First-principles data

[HSE] ZrHfO4 [Pc], substitutional F on the O site neighboring substitutional W on the Hf site, polar orthorhombic phase, Hf and Zr in alternate (001) planes, charge 0, spin 3/2, on the O site with 2 Hf and 1 Zr at a mean 2.11 Å, about C1 symmetry, nucleus: Zr with 7 O at 2.04 to 2.29 Å, 3.42 Å from the atom with the most spin (remark: not checked against measurements): C_Q(⁹¹Zr) = 18.2 MHz, η = 0.87
[r2SCAN on HSE06 geometries] monoclinic ZrO2 [P21/c], Cl on O's site next to Sr on Zr's site, charge -2, spin 1/2, on the O site with 3 Zr at a mean 2.09 Å, about C1 symmetry, nucleus: Zr with 7 O at 2.06 to 2.30 Å, 3.09 Å from the atom with the most spin (remark: not checked against measurements): C_Q(⁹¹Zr) = 14.5 MHz